DFT results

An O atom (bonded to 2 In, 1 Ga and 1 Zn at 1.86 to 2.23 Å) in low-density amorphous InGaZnO4 (5.53 g/cm³) (quenched structure 6, no defects) was studied in LAK on r2SCAN geometries (remark: such values missed their lab check; a learned potential made the glass), where its C_Q(¹⁷O) equals -2.02 MHz.

Within DFT-r2SCAN, O bound to a monovacancy in cubic Cu (Fm-3m) (vacancies in thermal equilibrium, O2 partial pressure of 1 bar, neglecting compound formation) (remark: not checked against measurements) is found to have a common logarithm of the equilibrium O-to-host atom ratio in solid solution at 100 °C of -7.9, a common logarithm of the equilibrium O-to-host atom ratio in solid solution at 400 °C of -5.8 and a common logarithm of the equilibrium O-to-host atom ratio in solid solution at 800 °C of -4.8.